First-principles data

Q: What does r2SCAN+rVV10 give for wurtzite GaN doped with Sc (25% of all cation sites), with the dopants restricted to alternating c-planes (no external stress, supercell composition Ga36Sc12N48) (remark: this method missed its lab check)?
A: The optical permittivity perpendicular to c is 5.76 and the optical permittivity along c is 5.77.

Q: What does r2SCAN give for w-AlN ((0001) layer biaxially strained by -3%) (remark: the same calculation in r2SCAN+rVV10 missed its lab check)?
A: The optical permittivity perpendicular to c is 4.11 and the optical permittivity along c is 4.37.

Q: What does LDA give for wurtzite AlN co-doped with 12.5% Mg and 12.5% Zr on the cation sublattice, with the dopants filling adjacent basal planes one after another (no external stress, supercell composition Al36Mg6Zr6N48) (remark: the same calculation in r2SCAN+rVV10 missed its lab check)?
A: The optical permittivity perpendicular to c is 5.24 and the optical permittivity along c is 5.24.

Task: estimate the HSE06 result for wurtzite AlN with Mg on 8.33% of the cation sites and Ti on 8.33% of the cation sites (stress-free, one quasi-random Al40Mg4Ti4N48 cell) (remark: the same calculation in r2SCAN+rVV10 missed its lab check).
Answer: optical permittivity perpendicular to c 4.43 and optical permittivity along c 4.71

Task: estimate the r2SCAN+rVV10 result for wurtzite-type GaN with indium substituted on 16.7% of the cation sites (unstressed, disorder represented by a single Ga40In8N48 quasirandom cell) (remark: this method missed its lab check).
Answer: optical permittivity perpendicular to c 5.73 and optical permittivity along c 5.90

Task: estimate the PBEsol result for wurtzite-type GaN with yttrium substituted on 8.33% of the cation sites ((0001)-oriented film at -2% biaxial strain, single Ga44Y4N48 special quasirandom structure) (remark: the same calculation in r2SCAN+rVV10 missed its lab check).
Answer: optical permittivity perpendicular to c 5.94 and optical permittivity along c 6.25

Task: estimate the r2SCAN result for wurtzite AlN with Zn on 8.33% of the cation sites and Zr on 8.33% of the cation sites ((0001) film at -3% biaxial strain, one quasi-random Al40Zn4Zr4N48 cell) (remark: the same calculation in r2SCAN+rVV10 missed its lab check).
Answer: optical permittivity perpendicular to c 4.65 and optical permittivity along c 4.99

Task: estimate the r2SCAN result for wurtzite AlN with Be on 4.17% of the cation sites and Si on 4.17% of the cation sites (stress-free, one quasi-random Al44Be2Si2N48 cell) (remark: the same calculation in r2SCAN+rVV10 missed its lab check).
Answer: optical permittivity perpendicular to c 4.19 and optical permittivity along c 4.39